Computed values

Within rev-vdW-DF2, cleavage of chlorine from surface-bound AlH(CH3)Cl, with AlH(CH3) and Cl both staying adsorbed, on θ-CuAl2(001) terminated by aluminum (remark: this method missed its lab check) is found to have a forward activation barrier from the adsorbed reactant of 0.24 eV and an apparent activation energy relative to the gas-phase reactant of -1.51 eV.

Within r²SCAN+rVV10, the band of the C-N stretch of NH bonded to C and Hf (mixed with the bend of CH bonded to two C; one mode per cell) at the reacting site after the step OH* + aniline → NHPh* + H2O on hydroxylated (-111) face of monoclinic-phase HfO2 with singly coordinated OH at 2.3 nm⁻² and bridging OH at 2.3 nm⁻² (simulation cell of 1.3 nm²) (remark: such values missed their lab check in r2SCAN+rVV10; the product may have lower forms) is found to have a ν̃_harm of 1279 cm-1 and a harmonic freq. (deuterated, H → D) of 1216 cm-1.

interstitial H in a stack of monoclinic HfO2(001) between Ti3AlC(001) electrodes (5.4 Å from the electrode's outer plane at interface 1, in the monoclinic HfO2, 7.5×10¹³ per cm²) was studied in DFT-HSE06 (remark: one site in one model; run without spin; only one void was searched; not checked against measurements), where its E_form (EF = electrode Fermi level, μ referenced to molecular H2) equals -0.08 eV.

dissociative electron attachment to gas-phase CH2=CF giving H⁻ + C2HF (parent molecule: 1-fluorovinyl radical) was studied in r²SCAN-D4//ωB97X-D3(BJ) (remark: not checked against measurements), where its reaction threshold energy from thermochemistry at 0 K equals 1.79 eV.